r2SCAN+D4 gives CClN [I4mm] (remark: doubtful) a me* of 1.24 m_e.